Simulation summary

monoclinic SbS<sub>2</sub> [No. 12] was studied in r²SCAN+D4, where its bulk modulus B equals 30 GPa. Within r²SCAN, trigonal Zr<sub>3</sub>Ta<sub>6</sub>PbSnC<sub>7</sub> [No. 156] is found to have an average surface energy γ<sub>avg</sub> of the Wulff particle of 0.73 J m-2, a dominant facet family's share of the equilibrium crystal shape (ECS) area of 77 %, a flatness of the Wulff construction of 6.58, an elongation of the Wulff polyhedron of 1, a Wadell sphericity of the Wulff polyhedron of 0.53 and an E<sub>form</sub> (5 nm NP) of -0.555 eV/atom. trigonal KTa<sub>4</sub>W<sub>8</sub>N<sub>16</sub> [No. 164] was studied in r²SCAN, where its formation energy per atom equals -0.46 eV/atom. Within r²SCAN+rVV10, monoclinic Cu<sub>2</sub>ZnGeTeS<sub>3</sub> [No. 8] is found to have a calculated density of 5.03 g cm⁻³, an energy above the convex hull of competing phases of 50 meV/atom and a cohesive energy (E<sub>coh</sub>) of 3.65 eV/atom. MgBe3Te4 [Pmn21] (carriers: holes) was studied in HSE06 with spin-orbit coupling where it matters, at 300 K, where its HSE06 density-of-states hole mass m<sub>dh</sub> equals 0.46 m0. Within r²SCAN+rVV10, cubic antiperovskite Sr<sub>3</sub>SbN is found to have a magnetization M of 0.00 μB/atom. Within r²SCAN+rVV10, rhombohedral Cs<sub>2</sub>Pt<sub>3</sub>In<sub>5</sub> [No. 166] is found to have a mean atomic volume of 29.0 Å3/atom. Within band alignment in G0W0 (on r²SCAN's bands), the (121) face of orthorhombic perovskite LaGaO<sub>3</sub> (remark: about 0.5 eV less on a face of like energy) is found to have an E<sub>vac</sub> − E<sub>VBM</sub> (G0W0, lowest-energy surface) of 7.94 eV and a G0W0 electron affinity of the most stable surface of 2.03 eV. triclinic BiIn<sub>2</sub>O<sub>3</sub>F<sub>3</sub> [No. 2] was studied in r²SCAN, where its formation energy per atom equals -2.15 eV/atom. Within r²SCAN, PbPr2PdO7 [Imma, #74] is found to have a formation energy per atom of -2.13 eV/atom. rhombohedral Rb<sub>7</sub>Er<sub>6</sub>IrS<sub>14</sub> [No. 148] was studied in r²SCAN, where its formation energy per atom equals -1.92 eV/atom. Within r²SCAN+rVV10, Ba2AlSe3 [R-3c] is found to have a magnetization M of 0.00 μB/atom.